Q: What does harmonic transition-state theory on RPBE//rev-vdW-DF2 give for the reaction Ir(CH2CH)(C2H4)(acac)* → Ir(CH2CH)(acac)* + C2H4* on Ir(100) (acac: acetylacetonate) (remark: DFT didn't follow the whole path)?
A: The 200 °C forward rate constant, log10(k/s⁻¹) is 6.1, the 300 °C forward rate constant, log10(k/s⁻¹) is 7.3, the 400 °C forward rate constant, log10(k/s⁻¹) is 8.1 and the log10 of the site-normalized backward rate constant in s⁻¹ at unit coverages, 300 °C is 6.5.